Calculated properties

crystal; symmetry; system; experiment; theory; remark; result
ordered GaSe₀.₇₅S₀.₂₅; P2₁/m; temperature: 600, bands: hse06, carriers: holes, doping: 19; -; strained cells' stresses (r2SCAN+rVV10); -; longitudinal elastic constant supplied to AMSET 59 GPa
Ca3 Gd1 Te4(011̄5) surface; R3̄m; -; -; DFT-r2SCAN; -; vacuum work function 2.60 eV
Ag2 Mg1 Si1 Te4; I4̄2m; -; -; r2SCANh, of the electrons alone, at long wavelengths; -; "optical anisotropy Δn 0.140; refractive index 2.696"
As1 Cu3 S1 Se3; Cm; -; -; DFT-r2SCAN; -; "D_calc 5.41 g/cc; ΔE vs. competing phases 13 meV/atom; E_coh 3.35 eV/atom; total DOS at the Fermi energy 0.20 per eV per atom"
Hf1 Sb1 Ti1(1 1 2) surface; I4/mmm; -; -; DFT-r2SCAN; -; vacuum work function 3.95 eV
Ag1 Cd2 In1 Se4; I4̄2m; -; -; DD-r2SCANH with spin-orbit coupling; -; calculated energy band gap 1.35 eV
Ti2V2C3; R-3m; -; -; DFT-r2SCAN; -; cell volume per atom 10.5 Å^3/atom
Li1 Mo2 O4; Imma; -; -; r2SCAN+U with independent particles and r2SCAN+U's gap, at long wavelengths; -; "long-wavelength birefringence in the independent-particle approximation 0.141; n(0) (IPA) 2.30"
Ag2 Hg1 Sn1 Te4; I4̄; -; -; DFT-HSE06; -; calculated minimum direct energy gap 0.48 eV
F4 Rb1 Sc1; Pmmn; -; -; r2SCAN+rVV10; -; calculated energy band gap 6.78 eV
As1 Ho1 O4(1 0 0) surface; I4₁/amd; -; -; DFT-r2SCAN; -; surface energy per unit area 0.74 J/m^2
La3AlSe6; Cmc21; -; -; r2SCANh; -; magnetization M 0.00 μB per atom
Ca1 S1 Te1 Zn1; P3m1; -; -; DFT-r2SCAN; -; cell volume per atom 29.8 Å^3/atom
Fe2 Si1; P3̄m1; -; -; Meep, on r2SCAN; -; "dense-line contrast of the mask 98.4 %; best focus (BF) difference between two pitches on the photomask 5.7 nm"
Ca4 Nb2 O9; P3̄c1; -; -; G0W0 from r2SCAN (with r2SCAN's spin-orbit coupling added); -; "smallest direct bandgap in single-shot GW (G₀W₀) with spin–orbit effects 6.27 eV; calculated energy of the minimum direct gap above Eg in G₀W₀ with SO coupling 0.00 eV"
L21 ScCu₂Ga; -; -; -; DFT-r2SCAN; -; "shear modulus G 46 GPa; modulus of elasticity in tension 123 GPa"
2H-SnS₂; P3̄m1; -; -; HSE06+D3; -; cell volume per atom 21.8 Å^3/atom
Nb1 O4 Ru1; Cmmm; -; -; DFT-r2SCAN; the magnetic order is undecided; magnetization M 0.20 μB per atom
phenakite-type Li₂MoO₄; -; -; density = 3.03 g/cm³ (single crystal); DFT-r2SCAN; -; "D_calc 3.07 g/cc; ΔE vs. competing phases -61 meV/atom; E_coh 5.20 eV/atom"
B2 O7 Sb2 Sr1; P6₃/m; -; -; r2SCAN+rVV10; -; "shear modulus G 24 GPa; modulus of elasticity in tension 63 GPa"
ordered Hf₀.₇₅Zr₀.₂₅N; R3̄m; -; -; r2SCAN, from the Fermi surface; -; average Drude plasma frequency 8.00 eV
ordered ZnTe₀.₅S₀.₅; Cm; -; -; r2SCAN+rVV10; -; magnetization M 0.00 μB per atom
Cu2 O7 Sr4; P2₁/c; -; -; r2SCAN+U; -; calculated energy band gap 1.12 eV
N2 O1 Ti6; Pnnm; -; -; DFT-r2SCAN; -; "D_calc 5.00 g/cc; ΔE vs. competing phases 9 meV/atom; E_coh 6.13 eV/atom; total DOS at the Fermi energy 0.35 per eV per atom"
Au4 Mn1; I4/m; -; -; DFT-PBEsol; -; "average current spin polarisation with electron–phonon scattering alone 65 %; max. current spin polarization P_max over all directions (e–ph scattering only) 66 %; abs(mean current spin polarization), e–ph scattering only 65 %; electrical resistivity due to phonon scattering at 300 K along the least resistive direction 4.11 micro-ohm cm"
Fe2 Ge1 Rh5; Pbam; -; -; DFT-r2SCAN; -; "shear modulus G 96 GPa; modulus of elasticity in tension 252 GPa"
Heusler ScPd2Al; Fm-3m; -; -; DFT-r2SCAN; -; "r2SCAN plasma frequency 5.94 eV; r2SCAN resistivity of a square wire of width 8 nm at 300 K 26.3 micro-ohm cm; phonon-limited resistivity at 77 K from the Ziman formula (r2SCAN) 4.15 micro-ohm cm; electron transport lifetime τtr at 300 K (Drude model, r2SCAN) 7.1 fs; phonon-limited TCR at 300 K 0.345 % per K; ρ_max/ρ_min over crystal directions in r2SCAN 1.00"
Hg1 Sn1 Sr1; P6₃/mmc; -; -; r2SCAN+rVV10, with independent particles; -; "248 nm k value of the film 1.93; film refractive index at 248 nm 1.44"
Li2PdIn; F-43m; -; -; r2SCAN+rVV10; -; cell volume per atom 15.9 Å^3/atom
Ba2 Cu1 O3; Immm; -; -; r2SCAN+rVV10, with HSE06's ε∞; -; static εr 14.8
stannite Cu₂ZnSiTe₄; I4̄2m; -; band gap = 1.47 eV (stannite, 300 K, direct); DFT-HSE06; -; calculated minimum direct energy gap 1.11 eV
Na8 Sn3; R3̄m; -; -; Eliashberg theory (on r2SCAN's linear response, with PBEsol's spin-orbit correction); -; "Sommerfeld coefficient γ (r2SCAN, SOC-corrected where applicable) 8.99 mJ/(mol K²); Tc (anisotropic Eliashberg, r2SCAN, any SOC correction included) 0.0 K; EPC constant λ (r2SCAN, SOC-corrected where applicable) 0.24; r2SCAN superconducting transition temperature from isotropic Eliashberg theory including any spin-orbit correction 0.0 K; λ⟨ω²⟩ 29.1 meV²; α²F-weighted log-average phonon energy from r2SCAN, including any correction for SOC 7.6 meV"